Simulation summary

vanadium aluminum carbide (V$_{2}$AlC) in P6$_{3}$/mmc, No. 194, rhodium replacing aluminum; DFT (r2SCAN); magnetic moment of Rh 0 μB; relaxation volume 1.3 Å³; shortest Rh-V distance 2.75 Å; shortest Rh-Al distance 2.77 Å
bare AlN(10$\bar{1}$0) surface, Ta atom (bonded to 5 Cl, and to 2 N of the surface) of intact adsorbed TaCl5, surface coverage 1.08 nm⁻²; PBEsol ΔSCF on r2SCAN+rVV10 geometries (remark: not checked against measurements; partly dissociated, with a bond stretched by over 18%; at best metastable, as a reacted form is lower; less sure, as electrons probably drifted into a level that the hole pulls down; less sure for a transition metal in a compound); core-level Ta 4f7/2 binding-energy shift (relative to Ta bonded to 5 Cl in gaseous TaCl5) -2.41 eV
Al$_{2}$O$_{3}$/Si(001) interface with a nearby oxygen vacancy, 5.3 Å from the lower Si(001) interface (interface 2) into the amorphous Al$_{2}$O$_{3}$, bonded to 3 Al atoms; HISS (remark: one site in one model; a metastable level in HSE06; the same calculation in HSE06 missed its lab check); transition level above valence band of Si (+1/0) 0.71 eV
tetragonal SrTiO$_{3}$(001) with a SrO top layer, originally bare, after O-to-F substitution of 2.5 O per nm² at 2 F per replaced O, in-plane supercell area: 1.21 nm2; r2SCAN+rVV10 (remark: from a provisional projection); mean F-Sr ICOHP (added F bonded to 2 Sr) -1.27 eV; mean F-Sr bond order ICOBI (added F bonded to 2 Sr) 0.15